Computed values

DFT (r2SCAN) predicts that Pb incorporated on the Sc sublattice (Pb$_{\mathrm{Sc}}$) in rhombohedral ordered Sc$_{0.5}$Al$_{0.5}$N (space group R$\bar{3}$m) (+2% biaxial strain in the (0001) plane (cubic {111}), 1 in 8 substituted) has a calculated largest gap near E$_F$ of 1.233 eV and a calculated gap between the highest occupied and lowest unoccupied levels of 0.000 eV.
hybrid DFT (HSE06) gives Ba incorporated on the Y sublattice (Ba$_{\mathrm{Y}}$) (site 1 of 3) in rhombohedral Y$_3$ScO$_6$ (space group R3) (1 of 9 replaced) a calculated largest gap near E$_F$ of 5.139 eV, a calculated gap between the highest occupied and lowest unoccupied levels of 0.354 eV, a net spin magnetic moment per cell of 1 Bohr magnetons and a largest single-site spin moment (m$_{max}$) of 0.245 Bohr magnetons.